Simulation summary

Si₆CSn₄Ge (space group P1, #1) by r2SCAN -> energy of mixing from Si6CGe5 and Si6CSn5 in the C2 structure 24.90 meV/atom